Calculated properties

AM05 run on BaAgSi3 (I4mm, No. 107) finished: V/N = 20.4 Å³ per atom